First-principles data

| Compound | Space group | Case | Method | Remark | Result |
|---|---|---|---|---|---|
| Pd2Si | P-62m | B migration by the interstitial mechanism, at the highest saddle for diffusion in three dimensions, B next to 4 Pd and 2 Si, host Si displaced off the lattice sites | r2SCAN | - | shortest B-Pd distance 2.00 Å; shortest B-Si distance 2.06 Å; distance of B from the nearest ideal Si site (a vacated one) 1.36 Å; length of B's hop 2.25 Å |
| HfH(cyclo[CCHCHCHCH]) adsorbed on Hf/N-terminated HfN(100) | - | - | r²SCAN+rVV10//rev-vdW-DF2 | the same calculation in rev-vdW-DF2 missed its lab check | formation energy (against Hf(s), CH4(g) and H2(g)) 4.47 eV |
| zinc oxide | - | (Cu(Zn) + Si(Zn)) complex, global-minimum configuration found for each charge state | DD-r²SCAN | not checked against measurements | lowest principal value of the elastic dipole (positive if it expands the crystal) (charge +2, Fermi level at the valence band top) -2.1 eV; middle principal value of the elastic dipole (positive if it expands the crystal) (charge +2, Fermi level at the valence band top) 2.1 eV; highest principal value of the elastic dipole (positive if it expands the crystal) (charge +2, Fermi level at the valence band top) 3.7 eV |
| a 5-atom Nb cluster on α-cristobalite SiO2(101) with 4.9 F per nm² | - | - | r²SCAN+rVV10 | this method missed its lab check; reactions weren't searched for, so a lower one may exist | energy of a form that breaks surface bonds, relative to the lowest intact form -1.06 eV |